Simulation summary

crystal & space group & system & theory & remark & result \\
\hline
hydroxylated α-cristobalite SiO$_{2}$(101) (single silanols, 4.9 OH/nm²) & - & band of the rock of CH3 bonded to N (mixed with the antisymmetric N-C stretch of CH3 bonded to N; the 4th highest in wavenumber of 4 such; one mode per cell) at the reacting site after the step O-SiMe3* + SiH(NMe2)3 → O-SiH(NMe2)2* + SiMe3(NMe2) (earlier: SiMe3(NMe2) binds at O-H and loses NMe2 as HNMe2), simulation cell of 1.6 nm² & r²SCAN+rVV10 & not checked against measurements; the product may have lower forms & integrated IR absorption intensity per cell, polarised along the surface normal 4.4 km/mol \\
β-Ga2O3 & C2/m & Ca on Ga's site next to F on O's site, in its lowest form at each charge & hybrid DFT (HSE06) & the supercell may bias an open shell's anisotropy; not checked against measurements & change in charged-state formation energy at E$_{F}$ = VBM, q = +1, hydrostatic ΔV/V = -1.5% 232 meV; change in charged-state formation energy at E$_{F}$ = VBM, q = +1, hydrostatic ΔV/V = +1.5% -240 meV; change in defect formation energy at +2% biaxial strain in the (001) plane for charge state +1, with the Fermi level at the VBM -380 meV; change in defect formation energy at -1% strain under uniaxial stress along [100], charge state +1, Fermi level at the VBM 50 meV; change in defect formation energy at +1% strain under uniaxial stress along [100], charge state +1, Fermi level at the VBM -48 meV \\